Computed values

Formula & Space group & System & Method & Remark & Net p spin on the atom (in its PAW sphere) [electrons] \\
\hline
HfZrO4 & Pc & H-O pair (H_i–O_i), polar orthorhombic phase, Hf and Zr in alternate (001) planes, charge 0, spin 1/2, about C1 symmetry, nucleus: O with 1 O at 2.05 Å, 2 Zr at 2.10 to 2.16 Å and 1 Hf at 2.20 Å, 2.05 Å from the atom with the most spin & HSE06 & this charge is never the stable one & 0.352 \\
sinoite (Si2N2O) & - & C-vacancy pair (C_N–Vac_O), charge +2, spin 1/2, about C1 symmetry, nucleus: N with 3 Si at 1.71 to 1.74 Å, 2.84 Å from the atom with the most spin & HSE06 & - & 0.020 \\